Mn2FeCo in Pmmm, +1.5% biaxial strain in the (001) plane; DFT-r2SCAN; magnetic moment: 1.7 Bohr magnetons per atom